Au<sub>9</sub>Sn (C2/m) by HSE06 (remark: doubtful: it includes the strain energy of another functional's geometry) -> formation enthalpy -0.01 eV atom⁻¹
La<sub>2</sub>Zn<sub>3</sub>AlGe<sub>4</sub> (P-4m2) by HSE06 -> formation enthalpy -0.46 eV atom⁻¹
HgIn<sub>4</sub>As<sub>4</sub>Se (R3m) by r²SCAN -> formation enthalpy -0.37 eV atom⁻¹
YSc<sub>3</sub>BiTe<sub>3</sub> (Amm2) by r²SCAN -> formation enthalpy -1.24 eV atom⁻¹